Calculated properties

crystal; system; theory; remark; log₁₀ rate constant (s⁻¹) at 200 °C; log₁₀ rate constant (s⁻¹) at 300 °C; log₁₀ rate constant (s⁻¹) at 400 °C
inward diffusive transport of oxygen at the stepped (211)-oriented Ir surface; most weakly bound atom of a 15.1 atoms/nm² O adlayer (11 per cell), the rest remaining adsorbed, from its most stable subsurface site within 2.15 Å of the surface to its most stable site at a depth of 2.15–4.3 Å; r2SCAN+rVV10 + harmonic transition-state theory on rescaled rev-vdW-DF2 geometries and vibrations; not checked against measurements; -30.0; -22.4; -17.1
oxygen ingress at the (10-11) face of ruthenium; O at 1.5 at./nm², from its strongest binding site on the surface to its strongest within 2.15 Å below it; rev-vdW-DF2 + harmonic transition-state theory; this method missed its lab check; -21.2; -15.2; -11.0